DFT results

the aqueous cleavage of the Si-C bond of Si(OSiH3)2(OH)-CH3 (a cluster model of a low-k organosilicate) by F⁻, 3 further explicit waters, etchant at 1 mol/L, associative path | LC-ωPBE-D3(BJ)/SMD//B3LYP-D4 (remark: this method missed its lab check; the change with temperature is unreliable) | log10(k_Eyring/s⁻¹) per bond at 80 °C with 1 mol/L etchant: -16.1
Si-O acid hydrolysis of Si(NH₂)₂(OH)-OSiH₃ (SiON cluster model) by H₃O⁺(aq), associative attack at 1 molar etchant, with 3 more water molecules included explicitly | r2SCAN-D4/SMD//B3LYP-D4 (remark: this method missed its lab check; the change with temperature is unreliable; probably overstates the barrier, as another protonated group would leave first) | log10(k_Eyring/s⁻¹) per bond at 80 °C with 1 mol/L etchant: 4.1 | log10(k_Eyring/s⁻¹) per bond at 160 °C with 1 mol/L etchant: 5.6
aqueous Al-O scission with H₂O₂ as the etching species (no O-O cleavage, Al(OH)₂(H₂O)-OAl(OH)₂(H₂O) cluster for Al₂O₃), pathway with the entering group first bound to the metal, at 1 M etchant with 3 more explicit waters | r2SCAN-D4/SMD//B3LYP-D4 (remark: this method missed its lab check; the change with temperature is unreliable; the metal has fewer neighbors than in many solids, so may react far more easily than its film; the metal may hold too few waters; ωB97M-V's barriers on metals are below measured ones; forms with a further bridge, which can be much lower, were left out) | log10(k_Eyring/s⁻¹) per bond at 80 °C with 1 mol/L etchant: 5.5
Si nitride Si-N bond cleavage by HF + H₃O⁺ (Si(OH)₂F-NHSiH₃ cluster, water as solvent), explicit solvation by 3 extra waters, 1 molar etchant in preassociated form, associative channel | ωB97M-V/C-PCM//B3LYP-D4 (remark: this method missed its lab check; the change with temperature is unreliable; ωB97M-V's Si-N barriers are far below those from measured etch rates) | base-10 logarithm of the per-bond Eyring rate in s⁻¹ at 80 °C and a pre-associated etchant concentration of 1 mol L⁻¹: 6.0
Ge–Si bond oxidation by peracetic acid in water (GeH(GeH₃)₂–SiH₃ cluster model of SiGe), concerted oxidation with 3 additional explicit waters, etchant concentration 1 mol L⁻¹ | r2SCAN-D4/SMD//B3LYP-D4 (remark: this method missed its lab check; the change with temperature is unreliable; ωB97M-V's barriers for Ge and SiGe are far above those from measured etch rates) | log10(k_Eyring/s⁻¹) per bond at 80 °C with 1 mol/L etchant: 0.9
the aqueous cleavage of the Ge-Si bond of GeH3-SiH3 (a cluster model of SiGe) by HF, 3 further explicit waters, etchant at 1 mol/L, direct path with no adduct | DLPNO-CCSD(T)/CBS//B3LYP-D4 plus ωB97M-V/SMD solvation (remark: this method missed its lab check; the change with temperature is unreliable; ωB97M-V's barriers for Ge and SiGe are far above those from measured etch rates) | log10(k_Eyring/s⁻¹) per bond at 80 °C with 1 mol/L etchant: -15.9
Hf–O bond cleavage in Hf(OH)₃-OHf(OH)₃ (a cluster model of HfO₂) by HF₂⁻ in aqueous solution, no further explicit waters, etchant at 1 mol/L, a path on which the metal first binds the new group | ωB97M-V/C-PCM//B3LYP-D4 (remark: this method missed its lab check; the change with temperature is unreliable; the metal has fewer neighbors than in many solids, so may react far more easily than its film; the metal may hold too few waters; with so few waters the separated reactants lie too high, so the etchant seems too reactive; ωB97M-V's barriers on metals are below measured ones; forms with a further bridge, which can be much lower, were left out) | log10(k_Eyring/s⁻¹) per bond at 80 °C with 1 mol/L etchant: 2.7
Si-H scission by HF₂⁻ (aq., SiH(GeH₃)F-H cluster for SiGe), associative attack at 1 molar etchant, with 3 more water molecules included explicitly | r2SCAN-D4/SMD//B3LYP-D4 (remark: this method missed its lab check; the change with temperature is unreliable) | log10(k_Eyring/s⁻¹) per bond at 80 °C with 1 mol/L etchant: 5.2
aqueous Al-Sb scission with H₃PO₄ as the etching species (Al(OH)₂(H₂O)-SbH₂ cluster for AlSb), pathway with the entering group first bound to the metal, at 1 M etchant with 3 more explicit waters | LC-ωPBE-D3(BJ)/SMD//B3LYP-D4 (remark: this method missed its lab check; the change with temperature is unreliable; the metal has fewer neighbors than in many solids, so may react far more easily than its film; the metal may hold too few waters; ωB97M-V's barriers on metals are below measured ones) | log10(k_Eyring/s⁻¹) per bond at 80 °C with 1 mol/L etchant: 6.7 | log10(k_Eyring/s⁻¹) per bond at 160 °C with 1 mol/L etchant: 7.1
Si-N bond breaking by aqueous NH₄⁺/HF₂⁻ etchant in the Si nitride model cluster Si(OH)₃-N(SiH₃)₂, explicit solvation by 3 extra waters, 1 molar etchant in preassociated form, associative channel | LC-ωPBE-D3(BJ)/SMD//B3LYP-D4 (remark: this method missed its lab check; the change with temperature is unreliable; ωB97M-V's Si-N barriers are far below those from measured etch rates) | base-10 logarithm of the per-bond Eyring rate in s⁻¹ at 80 °C and a pre-associated etchant concentration of 1 mol L⁻¹: 0.6
the aqueous cleavage of the Si-O bond of Si(OH)3-OSi(OH)3 (a cluster model of SiO2) by HF2⁻ with NH4⁺, 3 further explicit waters, etchant at 1 mol/L, its parts already together, associative path | r2SCAN-D4/SMD//B3LYP-D4 (remark: this method missed its lab check; the change with temperature is unreliable) | base-10 logarithm of the per-bond Eyring rate in s⁻¹ at 80 °C and a pre-associated etchant concentration of 1 mol L⁻¹: 6.2
aqueous oxidation of the Si-Ge bond of SiH-Ge at a corner of a ten-atom cage cut from silicon and capped with H, as on a (111) face, with Si elsewhere (a cluster model of SiGe) by HO2⁻, microsolvated by 3 additional H2O, c(etchant) = 1 mol/L, oxidation in multiple steps | r2SCAN-D4/SMD//B3LYP-D4 (remark: this method missed its lab check; the change with temperature is unreliable; ωB97M-V's barriers for Ge and SiGe are far above those from measured etch rates) | log10(k_Eyring/s⁻¹) per bond at 80 °C with 1 mol/L etchant: 6.2